Simulation summary

1. osmium monosilicide (Pm3̄m, No. 221), free-standing [110] nanowire (d = 0.97 nm), periodic Os₁₂Si₁₂ cell of 24 atoms, current parallel to the wire, at 300 K: PBEsol + non-self-consistent spin-orbit coupling on rescaled r2SCAN geometries (remark: not checked against measurements) ballistic conductance G_b 6.80 G₀, area-normalized ballistic conductance 0.719 ×10¹⁵ S/m², ballistic conductance per unit area relative to bulk 2.10, σ/σ_bulk (same constant τ) 0.983